DFT results

According to rev-vdW-DF2, Hf on Mo's site in free-standing monolayer 2H-MoTe2 (remark: such values missed their lab check) has a double acceptor level (1−/2−) above E$_v$ of 1.06 eV, a double acceptor level (1−/2−) below E$_c$ of 0.05 eV and a (-1/-2) transition level referenced to vacuum of -4.02 eV. At the rev-vdW-DF2 level, isolated cobalt adatom on an unsupported phosphorene monolayer (remark: the same atoms are lower as another defect; such values missed their lab check) shows a donor level (1+/0) above E$_v$ of -0.17 eV, a donor ionization energy (1+/0) of 0.95 eV, a (+1/0) transition level referenced to vacuum of -5.32 eV, an acceptor ionization energy (0/1−) of 0.99 eV, an acceptor level (0/1−) below E$_c$ of -0.21 eV and a (0/-1) transition level referenced to vacuum of -4.16 eV. According to r2SCAN meta-GGA, a single N-for-O substitution in an amorphous oxide with cation composition In:Ga:Zn = 2:2:1 (at an O site originally bonded to Ga at 1.82 Å, Ga at 1.86 Å, Zn at 1.95 Å) (remark: a learned potential made the glass; not checked against measurements, and a related check on crystals missed; one site in one model) has a transition level (1+/1−) above E$_v$ of 0.98 eV. According to G0W0@r²SCAN + r²SCAN relaxation energies, interstitial N in MgAl2O4 spinel (Fd-3m) (remark: a lower state may be missing; the host's gap may be too narrow; not converged with the cell's size; not checked against measurements) has an acceptor ionization energy (0/1−) of 4.51 eV. At the r²SCAN with HSE06 band edges level, the Au interstitial ($\mathrm{Au_{i}}$) in sapphire (Al$_2$O$_3$) (remark: a lower state may be missing; spin-orbit coupling matters here, and is left out; less sure for a partly filled d or f shell; the carriers may be the host's own; an unsure finite-size correction; the host's gap may be too narrow; the guest may have taken a host atom's site) shows a transition level (4+/3+) above E$_v$ of 1.38 eV, a transition level (4+/3+) below E$_c$ of 6.73 eV, a triple donor level (3+/2+) above E$_v$ of 2.45 eV and a triple donor level (3+/2+) below E$_c$ of 5.66 eV. According to HISS, the Fe interstitial ($\mathrm{Fe_{i}}$) in 4H-SiC (net spin 3 μB at charge +1 and 2 μB at charge 0, in a metastable form at charge +1) (remark: this method missed its lab check) has a donor level (1+/0) above E$_v$ of 2.11 eV and a donor ionization energy (1+/0) of 1.57 eV. At the HSE06 hybrid DFT level, Cu on B's site in cubic BAs (remark: less sure for a partly filled d or f shell; this method missed its lab check) shows a donor level (1+/0) above E$_v$ of 0.14 eV, a donor ionization energy (1+/0) of 1.69 eV, an acceptor ionization energy (0/1−) of 0.55 eV, an acceptor level (0/1−) below E$_c$ of 1.28 eV, a double acceptor level (1−/2−) above E$_v$ of 1.21 eV and a double acceptor level (1−/2−) below E$_c$ of 0.62 eV. At the HSE06 hybrid DFT level, the Ag interstitial ($\mathrm{Ag_{i}}$) in β-Si$_3$N$_4$ (net spin 1 μB at charge -2 and 0 μB at charge -3) (remark: one charge is never the lowest (negative U)) shows a triple acceptor level (2−/3−) above E$_v$ of 5.23 eV and a triple acceptor level (2−/3−) below E$_c$ of 0.54 eV. At the DD-PBE0 on r²SCAN geometries level, Al_i in amorphous Al$_2$O$_3$ (mean over cells' lowest sites) (remark: not checked against measurements; a learned potential made the glass; a charge between them is left out, as it didn't stay on the guest) shows a transition level (3+/1+) above E$_v$ of 5.15 eV. According to HSE06 hybrid DFT, substitutional N on the O site in amorphous In-Zn-O (In:Zn = 1:5) (at an O site originally bonded to Zn at 1.96 Å, Zn at 1.98 Å, Zn at 2.00 Å, In at 2.23 Å) (remark: a learned potential made the glass; not checked against measurements, and a related check on crystals missed; one site in one model) has a transition level (1+/1−) above E$_v$ of 1.20 eV. According to HSE06 hybrid DFT, Sb at the W position (SbW) in 2H-WSe$_2$ (P6$_3$/mmc) (remark: a charge may not be stable; this method missed its lab check) has a double acceptor level (1−/2−) above E$_v$ of 1.43 eV and a double acceptor level (1−/2−) below E$_c$ of 0.08 eV. According to PBEsol on r²SCAN geometries, an extra Ru atom in hydrogenated amorphous silicon carbide (SiC:H) with 42% H (mean over cells' lowest sites) (remark: not checked against measurements; the glass is a bond-switching model; inside a band) has a transition level (2+/0) above E$_v$ of -0.07 eV. At the HSE06 hybrid DFT level, Ta at the Y position (TaY) in YAl$_3$N$_4$ (Cm) (an ordered alloy) (remark: spin-orbit coupling matters here, and is left out; less sure for a partly filled d or f shell; the host's gap may be too narrow) shows a double donor level (2+/1+) above E$_v$ of 2.90 eV, a double donor level (2+/1+) below E$_c$ of 0.84 eV, a donor level (1+/0) above E$_v$ of 3.15 eV and a donor ionization energy (1+/0) of 0.59 eV. At the DD-RSH-CAM + a hydrogenic model with r²SCAN's band mass level, the Si interstitial ($\mathrm{Si_{i}}$) in InSb (remark: an unsure finite-size correction; a lower state may be missing; spin-orbit coupling matters here, and is left out; this method missed its lab check) shows a double donor level (2+/1+) above E$_v$ of 0.44 eV, a double donor level (2+/1+) below E$_c$ of 0.00 eV, a donor level (1+/0) above E$_v$ of 0.44 eV and a donor ionization energy (1+/0) of 0.00 eV. At the r²SCAN+rVV10 with HSE06 band edges level, vanadium at the B position in h-BN (P6$_3$/mmc) (remark: less sure for a partly filled d or f shell; the host's gap may be too narrow; this method missed its lab check) shows a donor level (1+/0) above E$_v$ of 2.23 eV, a donor ionization energy (1+/0) of 3.28 eV, an acceptor ionization energy (0/1−) of 4.49 eV and an acceptor level (0/1−) below E$_c$ of 1.03 eV. According to DD-r²SCAN, P at the Si position (PSi) in α-quartz SiO$_2$ (net spin 1 μB at charge 0 and 0 μB at charge -1, in a metastable form at charge -1) (remark: one charge is never the lowest (negative U)) has an acceptor ionization energy (0/1−) of 7.62 eV and an acceptor level (0/1−) below E$_c$ of 2.97 eV.